r²SCAN + T-matrix and Boltzmann transport gives Ni_C in 4H-SiC (4H structure, nickel shifted off the quasicubic carbon site to an interstitial-like position next to the vacancy, 1×10²⁰ defects per cm³ in the +2 charge state, ignoring scattering by free carriers, at 300 K in the relaxation time approximation) (remark: this method missed its lab check on dopants that give free carriers; the defect's scattering is probably a little low) a phonon frequency at 50% cumulative lattice thermal conductivity of 2.1 THz and a mean free path below which phonons carry 50% of the heat of 1300 nm.